Computed values

Diffusion of interstitial sulfur in 3C-SiC (path: the lowest for long-range travel, charge 0) was studied in DFT (PBEsol) (remark: depends on the cell's size; not checked against measurements), where its lowest eigenvalue of the saddle-point elastic dipole tensor relative to the orientation-averaged ground state (positive for lattice expansion) equals -13.7 eV, its intermediate principal value of the saddle-point elastic dipole tensor relative to the orientation-averaged ground state (positive = expansive) equals 7.1 eV and its largest principal value of the saddle-point elastic dipole tensor relative to the orientationally averaged ground-state dipole tensor (positive for lattice expansion) equals 9.7 eV.